Calculated properties

ZnMn$_3$(P$_2$O$_7$)$_2$ in P2$_1$/c was studied in r2SCAN+U, where its net moment equals 0.2 μB per atom. Within r2SCAN, CrMnRh2 in P4/mmm is found to have a net moment of 0.2 μB per atom. Within r2SCAN, Sr2CuN2 in I4/mmm is found to have a net moment of 0.0 μB per atom. CsFeCl$_3$·2H$_2$O in Pcca was studied in r2SCAN+U, where its net moment equals 0.0 μB per atom. Ca$_2$Ir$_3$ in Immm was studied in r2SCAN, where its net moment equals 0.0 μB per atom. Within r2SCAN+U, Li$_2$NiCr(PO$_4$)$_2$ in P2$_1$/m is found to have a net moment of 0.0 μB per atom. Within r2SCAN, Pd$_{14}$PtSe in Amm2 is found to have a net moment of 0.3 μB per atom. Ba$_3$U$_2$NpO$_9$ in C2/m was studied in r2SCAN+U, where its net moment equals 0.0 μB per atom. Within r2SCAN, Fe$_2$Pt$_8$Ag in C2/m is found to have a net moment of 0.8 μB per atom. CuPtO$_2$ in Pmmm was studied in r2SCAN+U, where its net moment equals 0.0 μB per atom. Within r2SCAN+rVV10, CsCuAmSe$_3$ in Cmcm is found to have a net moment of 0.0 μB per atom. Within r2SCAN, V$_6$SnSb in Amm2 is found to have a net moment of 0.0 μB per atom. Within r2SCAN+rVV10, La$_6$Ge$_2$PN in P2$_1$/c is found to have a net moment of 0.4 μB per atom. Within r2SCAN, Sc2FeRhGa4 in Amm2 is found to have a net moment of 0.0 μB per atom. Ti$_2$VTe$_4$ in Cm was studied in r2SCAN, where its net moment equals 0.0 μB per atom. Within r2SCAN, Hf3ZrMn8 in R3m is found to have a net moment of 0.0 μB per atom.